First-principles data

When a Cl atom (bonded to 3 Ta of the surface) of the adsorbed product of the step WCl5 → WCl4* + Cl* on pristine Ta(110) (adsorbed at an areal density of 0.81/nm²) is calculated with r²SCAN on r²SCAN+rVV10 geometries (remark: the product may have lower forms), the Bader charge of Cl (ground state) is -0.73 e, the Bader charge of Cl (with the core hole, counting its charge) is -0.17 e and the adsorbate's gain of Bader electrons with the core hole (which overstates the charge transfer) is 0.50.
When a Cl atom (bonded to Mo, and to Si and Co of the surface; one of 2 alike) of intact adsorbed MoCl5 on adsorbate-free CoSi2(111) cut to expose an intact Si-Co-Si sandwich layer (adsorbed at an areal density of 0.91/nm²) is calculated with r²SCAN on r²SCAN+rVV10 geometries (remark: at best metastable, as a reacted form is lower), the Bader charge of Cl (ground state) is -0.57 e, the Bader charge of Cl (with the core hole, counting its charge) is -0.05 e and the adsorbate's gain of Bader electrons with the core hole (which overstates the charge transfer) is 0.62.